Calculated properties

## W$_{3}$SeS$_{5}$ in Cm, no. 8
HSE06+D3 results
computed minimum direct band gap: 1.66 eV
computed fundamental gap including spin–orbit effects: 1.20 eV
density: 8.51 g/cm^3
formation energy with respect to competing phases: 2 meV per atom

## Li2PdAl in P42/mmc
r2SCAN results
magnetic moment per atom: 0.00 μ_B/atom

## V$_{5}$WO$_{12}$(100) surface in Cmmm, no. 65
r2SCAN results
non-dissociative H$_{2}$O adsorption energy with the r2SCAN functional: -0.96 eV

## CeTaNb$_{2}$C$_{4}$ in R$\bar{3}$m, no. 166
r2SCAN results
shear modulus: 175 GPa
elastic modulus: 429 GPa

## LiZnSiPN4 in I-4
r2SCAN results
atomic volume: 9.7 Å³ per atom

## La$_{2}$Hg$_{5}$Ga$_{3}$ in Cmmm, no. 65
r2SCAN results
heat of formation: -0.39 eV/atom

## CsTh2Te3 in P-3m1, (01-12) surface
r2SCAN results
work function: 2.57 eV

## CuIn$_{27}$As$_{27}$I in R3, no. 146
HSEsol results
density: 5.70 g/cm^3
formation energy with respect to competing phases: 26 meV per atom